DFT results

P2 Th1 (I4mm)
functional: r²SCAN
bulk modulus B: 80 GPa